Calculated properties

r²SCAN+rVV10 with HSE06 band edges gives Pnma YAlO3(100) on Pnma ScAlO3(001) a hole barrier from YAlO3 into ScAlO3 of -0.482 eV and an electron barrier from ScAlO3 into YAlO3 of 0.338 eV.

r²SCAN+rVV10 gives Ti3GaC (No. 63) a work of adhesion to Ru(0001) (r2SCAN+rVV10) of 4.67 J m-2 and an adhesion-to-cohesion ratio for contact with ruthenium (0001) at the r²SCAN-rVV10 level of 0.72.